Computed values

1. Au2 La1 Zn5 (space group No. 71): r2SCAN plasma frequency 5.44 eV, rms Fermi velocity 6.88 ×10⁵ m/s, resistivity times mean free path 12.0 ×10⁻¹⁶ Ω m², lowest plasma frequency 4.44 eV, highest plasma frequency 6.03 eV, resistivity times mean free path along best axis 9.48 ×10⁻¹⁶ Ω m²
2. Ag4Zn (space group I4/m): r2SCAN plasma frequency 9.09 eV, rms Fermi velocity 14.2 ×10⁵ m/s, resistivity times mean free path 8.58 ×10⁻¹⁶ Ω m², lowest plasma frequency 9.04 eV, highest plasma frequency 9.11 eV, resistivity times mean free path along best axis 8.58 ×10⁻¹⁶ Ω m²
3. Sm1 Te2 (space group No. 129): r2SCAN+rVV10 plasma frequency 4.91 eV, rms Fermi velocity 12.8 ×10⁵ m/s, resistivity times mean free path 27.3 ×10⁻¹⁶ Ω m², lowest plasma frequency 0.47 eV, highest plasma frequency 6.01 eV, resistivity times mean free path along best axis 18.3 ×10⁻¹⁶ Ω m²
4. Al2 Mg1 Y3 (space group No. 123): r2SCAN plasma frequency 2.77 eV, rms Fermi velocity 3.74 ×10⁵ m/s, resistivity times mean free path 25.7 ×10⁻¹⁶ Ω m², lowest plasma frequency 2.45 eV, highest plasma frequency 2.92 eV, resistivity times mean free path along best axis 22.3 ×10⁻¹⁶ Ω m²